Calculated properties

clean Si(100)-p(2×2) buckled-dimer surface after addition of 3.4 Cl atoms per nm², recoil ejection of Cl from the surface, kick along the outward normal to the Cl atom, which has 1 Cl-Si bond to the surface and is outermost, 1.18 nm² cell at 0 K by r2SCAN => initial length of the Cl–Si bond to the surface 2.06 angstrom, pre-kick Bader charge of the kicked Cl -0.74 e
elementary step O2* → 2O* on Ru(10-15) in the presence of 5.9 C2H5* per nm², 1.35 nm² cell by r²SCAN+rVV10//rev-vdW-DF2 (remark: the same calculation in rev-vdW-DF2 missed its lab check on clean surfaces' barriers; the layer rearranges into a lower form than its reference; the layer has a lower arrangement that the search missed; the layer rearranges into a higher form than its reference, and a lower one may exist; the search may have missed a lower arrangement of the layer) => reverse activation barrier from the separately adsorbed products 3.76 eV
Ir self-adatom on fcc Ir(111), ideal cut by PBEsol + transition-state theory with r²SCAN vibrations (remark: the same calculation in r2SCAN missed its lab check) => lg D_defect (D in cm²/s, 300 °C) -6.6, decimal logarithm of the surface diffusion product δD_s in cm³/s at 100 °C -43.1, decimal logarithm of the surface diffusion product δD_s in cm³/s at 300 °C -31.5, decimal logarithm of the surface diffusion product δD_s in cm³/s at 400 °C -28.3
pristine CoSi2(111) terminated by a complete Si–Co–Si triple layer, C atom (in C2CoNO3; bonded to O and Co; one of 2 alike) of reacted Co(CO)3(NO) (split into C2CoNO3 (on Co and Si) and CO (on Co)), coverage 0.91 per nm² by RPBE ΔSCF on r²SCAN+rVV10 geometries (remark: its lab check passed, but had no case like this; other products may be lower) => C 1s core-electron binding energy (CEBE) from EF on a scale anchored to one measured line 286.18 eV
bond scission of adsorbed SiF2N(CH3)2 that gives N(CH3)2* and SiF2* on Si-terminated WSi2(112) with the tetragonal crystal structure by harmonic transition-state theory on r²SCAN+rVV10//rev-vdW-DF2 (remark: the same calculation in rev-vdW-DF2 missed its lab check on barriers) => lg(k_fwd/s⁻¹) at 200 °C 4.4, lg(k_fwd/s⁻¹) at 300 °C 5.9, lg(k_fwd/s⁻¹) at 400 °C 7.0, log10 of the reverse reaction rate per site in s⁻¹ at unit coverages and 300 °C 8.5
bare W(110), reaction Hf(NMe2)4 → C8H23HfN4* + H* (by C-H scission; Hf(NMe2)4 = tetrakis(dimethylamido)hafnium) at a full inhibitor layer of trichloro(propyl)silane (bound by Si(nPr)Cl3 → SiC3H7* + 3 Cl*; 1.3 per nm²), 1.48 nm² cell, gas at 10 Pa by transition-state theory on rev-vdW-DF2//r²SCAN+rVV10 (remark: not checked against measurements; assumes that the H is carried off; the inhibitors move aside, over an unknown barrier; with estimated vibrations) => log10 of the net turnover frequency in s⁻¹ at 150 °C, neglecting competing reactions -1.8, log10 of the net turnover frequency in s⁻¹ at 250 °C, neglecting competing reactions -2.8, log10 of the net turnover frequency in s⁻¹ at 350 °C, neglecting competing reactions -3.4
NiAl (space group No. 221), Ge_{Al} by optB86b-vdW on r²SCAN geometries (remark: not checked against measurements) => heat of solution of germanium (references: bulk Ge and bulk Al) 1.03 eV
bare Rh(111), N atom (in C6H18HfN3; bonded to 2 C and Hf, and to Rh of the surface; one of 2 alike) of the adsorbed product of the step Hf(NMe2)4 → Hf(NMe2)3* + NMe2*, coverage 1.01 per nm² by RPBE ΔSCF on r²SCAN+rVV10 geometries (remark: not checked against measurements; the product may have lower forms) => N 1s CLS (reference: N bonded to 2 C and Hf in gaseous Hf(NMe2)4, adsorbate-free surface WF added) 0.56 eV